Relaxed structures from a DFT study of C on P's site next to C on P's site in InP (F-43m)

They can include metastable forms, forms that only their symmetry keeps from distorting, and reference structures, such as a clean host or a free molecule. Many lattices were held, and may come from another functional. Learned potentials proposed many of the starting structures, and made any amorphous part.

A supercell with the defect (2 C, 108 In and 106 P atoms, charge +2), relaxed in r2SCAN:
216
Lattice="0 0 17.7201 0 17.7203 0 -17.7203 0 0" pbc="T T T"
In -17.711 5.917 -0.001
In -11.823 5.909 0.002
In -5.883 5.909 0.002
In -14.761 8.873 0
In -8.859 8.851 0.001
In -2.938 8.883 0.015
In -17.666 11.836 0.011
In -11.824 11.799 0.009
In -5.914 11.792 0.003
In -5.957 17.711 0.01
In -0.047 17.49 0.231
P -4.45 1.492 1.445
P -16.255 1.442 1.476
P -10.337 1.49 1.471
P -13.301 4.422 1.475
P -1.474 4.44 1.475
P -7.392 4.453 1.469
P -16.235 7.388 1.475
P -10.36 7.404 1.483
P -4.413 7.398 1.479
P -7.382 10.338 1.493
P -13.347 10.385 1.497
P -1.433 10.368 1.493
P -10.35 13.29 1.475
P -4.403 13.3 1.531
P -16.325 13.416 1.483
P -7.425 16.244 1.476
P -13.302 16.258 1.463
In -0.141 15.337 2.384
In -17.682 2.983 2.92
In -11.846 8.894 2.948
In -14.839 11.9 2.948
In -11.826 14.788 2.932
In -5.962 14.78 2.94
In -14.741 0.028 2.976
In -8.889 0.016 2.965
In -11.8 2.977 2.954
In -5.94 2.985 2.963
In -14.755 5.915 2.953
In -8.862 5.941 2.956
In -2.951 5.91 2.955
In -17.713 8.837 2.961
In -5.878 8.877 2.957
In -8.88 11.819 2.951
In -2.914 11.796 2.968
In -3.121 0.225 3.15
C -1.366 13.944 3.777
P -16.325 16.237 4.304
P -13.263 1.495 4.44
P -7.378 1.469 4.433
P -16.23 4.436 4.431
P -4.434 4.437 4.43
P -10.328 4.453 4.435
P -13.308 7.411 4.432
P -7.368 7.411 4.431
P -1.475 7.376 4.436
P -10.352 10.349 4.427
P -16.292 10.381 4.419
P -13.303 13.311 4.409
P -7.39 13.291 4.429
P -10.35 16.245 4.43
P -4.404 16.189 4.42
P -1.427 1.522 4.453
P -4.392 10.362 4.455
C -1.524 13.058 4.661
In -14.839 14.772 5.82
In -14.748 2.964 5.909
In -8.872 2.953 5.915
In -2.961 2.992 5.934
In -17.705 5.907 5.91
In -11.823 5.929 5.904
In -5.926 5.905 5.913
In -2.956 8.825 5.928
In -14.794 8.891 5.901
In -8.873 8.872 5.9
In -11.836 11.829 5.891
In -5.924 11.814 5.907
In -8.88 14.77 5.901
In -2.914 14.753 5.924
In -17.666 17.71 5.884
In -11.824 17.711 5.921
In -5.914 17.718 5.928
In -0.058 11.759 5.96
P -16.292 13.301 7.338
P -13.347 16.224 7.335
P -16.235 1.481 7.374
P -10.34 1.467 7.39
P -4.421 1.473 7.38
P -13.282 4.439 7.387
P -7.389 4.423 7.39
P -1.462 4.441 7.398
P -16.238 7.387 7.383
P -10.338 7.393 7.382
P -4.443 7.368 7.397
P -13.301 10.349 7.371
P -7.387 10.339 7.381
P -1.502 10.292 7.428
P -10.352 13.293 7.371
P -4.392 13.265 7.358
P -7.382 16.228 7.382
P -1.433 16.227 7.352
In -14.761 -0.001 8.847
In -14.794 11.819 8.829
In -8.873 11.82 8.848
In -11.846 14.772 8.827
In -5.878 14.764 8.843
In -2.938 17.706 8.837
In -8.859 -0.001 8.869
In -17.709 2.947 8.865
In -11.814 2.954 8.867
In -5.909 2.95 8.869
In -14.761 5.908 8.866
In -8.87 5.909 8.862
In -2.958 5.901 8.88
In -17.709 8.827 8.894
In -11.823 8.869 8.851
In -5.922 8.855 8.865
In -2.956 11.792 8.895
In -17.712 14.759 8.883
P -13.298 1.474 10.335
P -7.375 1.468 10.344
P -1.474 1.464 10.323
P -16.242 4.427 10.341
P -10.335 4.428 10.341
P -13.285 7.386 10.334
P -7.388 7.378 10.342
P -16.238 10.337 10.333
P -10.338 10.339 10.327
P -13.308 13.288 10.309
P -7.368 13.289 10.309
P -1.475 13.284 10.344
P -16.235 16.245 10.331
P -10.36 16.237 10.316
P -4.413 16.241 10.322
P -4.426 4.417 10.351
P -1.471 7.353 10.368
P -4.443 10.323 10.352
In -17.711 0 11.803
In -5.883 -0.002 11.811
In -14.771 2.949 11.823
In -2.94 2.943 11.82
In -8.856 2.953 11.814
In -11.813 5.906 11.814
In -5.909 5.901 11.819
In -2.958 8.841 11.819
In -14.761 8.854 11.812
In -8.87 8.858 11.811
In -17.705 11.81 11.813
In -11.823 11.816 11.791
In -5.926 11.808 11.815
In -14.756 14.767 11.805
In -8.862 14.764 11.779
In -2.951 14.766 11.81
In -11.823 17.718 11.812
In 0 5.866 11.855
P -16.25 1.467 13.3
P -10.341 1.478 13.282
P -4.409 1.465 13.306
P -13.294 4.431 13.289
P -7.379 4.423 13.297
P -1.462 4.371 13.349
P -16.242 7.379 13.293
P -10.335 7.379 13.292
P -4.426 7.37 13.303
P -13.282 10.333 13.281
P -7.389 10.33 13.297
P -1.462 10.323 13.279
P -16.23 13.289 13.284
P -10.327 13.286 13.268
P -4.434 13.291 13.283
P -13.301 16.246 13.298
P -1.474 16.245 13.28
P -7.392 16.251 13.267
In -2.961 11.786 14.728
In -17.682 14.8 14.737
In -11.8 14.766 14.743
In -5.94 14.757 14.735
In -14.776 0.005 14.787
In -8.865 0.008 14.755
In -2.907 0.014 14.775
In -17.718 2.872 14.848
In -11.812 2.96 14.76
In -5.891 2.955 14.765
In -14.771 5.897 14.771
In -8.856 5.906 14.767
In -2.94 5.9 14.777
In -17.709 8.856 14.773
In -11.814 8.853 14.766
In -5.909 8.851 14.77
In -14.748 11.811 14.756
In -8.872 11.805 14.767
P -13.283 1.479 16.241
P -7.382 1.483 16.236
P -10.341 4.438 16.242
P -13.298 7.385 16.246
P -16.235 10.346 16.239
P -4.421 10.341 16.247
P -13.263 13.28 16.225
P -1.427 13.267 16.199
P -10.337 16.249 16.23
P -4.45 16.275 16.228
P -16.25 4.42 16.253
P -4.409 4.414 16.255
P -7.375 7.376 16.252
P -1.474 7.397 16.256
P -10.34 10.33 16.253
P -7.378 13.287 16.251
P -16.255 16.244 16.278
P -1.426 1.333 16.387
In -3.12 14.57 17.495
In -11.81 0.002 17.718
In -14.776 2.933 17.715
In -2.907 2.945 17.706
In -8.865 2.965 17.712
In -14.741 14.744 17.692
In -8.889 14.755 17.704
